Simulation summary

- In6NP5 (Pmm2), point defect N_i^{0}, 24 atoms/cell: DFT (LDA) (remark: doubtful: the moment doesn't fit the electron count, so bands are partly filled on this k-mesh) net spin magnetic moment per cell 1.111 μ_B, maximum site-projected spin moment 0.384 μ_B
- RuCo6 (R-3): PBEsol+DMFT largest paramagnetic-state d-shell local moment at long times 0.679 μ_B, max. d-shell μ_inst 1.617 μ_B, quasiparticle mass enhancement 2.108
- Ti3Ir2Zn3 (P-62m), neutral Zn-on-Ti antisite, 24-atom cell: DFT-r2SCAN density of states within about 0.4 eV of the Fermi energy 0.567 states/eV per atom
- Mn3Ge (Pm-3m), (311) slab, 5.4 Å slab: DFT-PBEsol (remark: doubtful) density of states within about 0.2 eV of the Fermi energy 1.015 states/eV per atom, spin polarization P close to the Fermi level 11.64 %, maximum site-projected spin moment 3.215 μ_B
- Hf2Ni4ZnIn, (10-10) thin film, with a thickness of about 7 Å: DFT-PBEsol lattice parameter along the a axis 4.151 Å, lattice parameter b 7.868 Å, average nearest-neighbor distance 2.405 Å, separation of the outermost nuclei along the surface normal 5.820 Å
- Pt7In (Fm-3m), point defect Ga_In, site fraction 1/8: DFT-PBEsol ΔE_sub -0.3 eV
- antiperovskite Sr3SnO (Pm-3m), point defect Lu_Sr, doped with 8.33% lutetium: r2SCAN+SOC calculated occupied-unoccupied gap 0.000 eV
- SrAuAs (P-6m2), (11-20) surface, 8.9 Å film: DFT-r2SCAN average nearest-neighbor distance 2.707 Å, separation of the film's two opposite outermost atomic planes 7.008 Å, min. internuclear distance 2.472 Å
- CaRhSn2, (001) thin film, approximately 15 Å thick, with Ga on the outermost Sn sites: DFT-HSE06 electron work function 4.0 eV
- Ti3TaC2N2 (R-3m), (11-20) slab, 6.1 Å slab: DFT-r2SCAN density of states within about 0.2 eV of the Fermi energy 0.476 states/eV per atom
- Sc3Pd2Zn7 (C2/m), point defect Pt_Pd, site fraction 1/6: DFT-PBEsol density of states within about 0.4 eV of the Fermi energy 0.758 states/eV per atom
- MgTiCuIn, (110) thin film, approximately 11 Å thick, with Sn on the outermost In sites: DFT-r2SCAN density of states within about 0.2 eV of the Fermi energy 0.492 states/eV per atom, spin polarization P close to the Fermi level 2.16 %, maximum site-projected spin moment 0.885 μ_B
- Ti3FeCoZn (I4/mmm): PBEsol+DMFT largest paramagnetic-state d-shell local moment at long times 0.516 μ_B, max. d-shell μ_inst 1.746 μ_B, quasiparticle mass enhancement 1.603
- BaSrAl4O8 (P1): DFT-r2SCAN average volume per atom 14 Å3/atom
- CaMgZn2Al (I-4m2): SevenNet-l3i5 (machine-learned potential) bulk elastic modulus 47 GPa
- Cd2Zn2SeTe3 (P3m1), point defect Sb_Te (site 2 of 3), site fraction 1/12: DFT-HSE06 (remark: doubtful: it includes the strain energy of another functional's geometry) ΔE_sub 1.8 eV